Simulation summary

Ag2CuTi in P4/nmm was studied in DFT (r2SCAN), where its calculated density equals 8.61 g/cm3, its decomposition energy (negative if stable) equals 33 meV per atom, its cohesive energy of the solid equals 3.62 eV atom⁻¹ and its D(E_F) equals 0.42 per eV per atom.
Rb2Sc2HfO6 in P63/mcm was studied in DFT (r2SCAN), where its calculated density equals 5.07 g/cm3, its decomposition energy (negative if stable) equals 31 meV per atom and its cohesive energy of the solid equals 6.19 eV atom⁻¹.
Within r2SCAN+rVV10, Mg2MnN2 in Ibca is found to have a calculated density of 3.67 g/cm3, a decomposition energy (negative if stable) of 62 meV per atom and a cohesive energy of the solid of 4.14 eV atom⁻¹.
Within DFT (r2SCAN), AgO5ScZn3 in R3m is found to have a calculated density of 5.64 g/cm3, a decomposition energy (negative if stable) of 2 meV per atom and a cohesive energy of the solid of 4.51 eV atom⁻¹.